Calculated properties

Q: What does r2SCAN meta-GGA give for fluorine at the Σ3 (112)[1-10] symmetric tilt grain boundary in fcc aluminum (1 solute atom per 0.78 nm²) (remark: not checked against measurements)?
A: The free-surface segregation energy from its most stable form, off the lattice sites beside an empty Al site, in bulk Al (negative if bound) (solute at its most stable site on either fracture surface) is -1.99 eV.

Task: estimate the ωB97M-V/SMD//B3LYP-D4 result for the aqueous cleavage of the Ge-Ge bond of Ge(OH)-Ge at a corner of a ten-atom cage cut from germanium and capped with H, as on a (111) face (a cluster model of germanium) by F⁻ (3 further explicit waters, etchant at 1 mol/L, direct path with no adduct) (remark: this method missed its lab check).
Answer: electronic energy of the reactant complex relative to the separated reactants -46.2 kJ/mol, electronic energy of the intermediate relative to the separated reactants (with the bond broken and a new group on the center) 27.6 kJ/mol, electronic energy of the second transition state relative to the separated reactants (H transfer) 88.8 kJ/mol and electronic energy of the product complex relative to the separated reactants 13.4 kJ/mol

Task: estimate the r2SCAN+rVV10 on rev-vdW-DF2 geometries result for an ordered monolayer of the sulfonic acid C10H5F17O3S (R-SO3H → RSO3* + H*, R = 1H,1H,2H,2H-perfluorodecyl, H* on a surface anion) on bare (1-102) surface of α-Al2O3 (remark: this kind of calculation missed its lab check).
Answer: packing density with the lowest energy per molecule (out of 2.05, 2.74 and 3.08) 2.05 molecules/nm²

Task: estimate the r2SCAN+rVV10 result for the etch step (*N)2(*NH)SiF + HF(g) + iPrOH(g) → (*N)2SiF2···*NH2 + CH3(CH(CH3)(OH))(g) (HF adding across the Si-N back bond (to *NH), with iPrOH as the proton's relay) on β-Si3N4(0001) passivated by 6.0 NH2 and 6.0 NH per nm² (periodic surface cell, 1.50 nm² in area).
Answer: zero-point correction to the activation barrier (from the adsorbed state) -0.12 eV, zero-point correction to the transition-state energy (relative to the separated reactants) -0.05 eV, zero-point correction to the co-adsorption energy of both molecules before reaction 0.07 eV and zero-point correction to the reaction energy (from the separated reactants to the separated products) 0.14 eV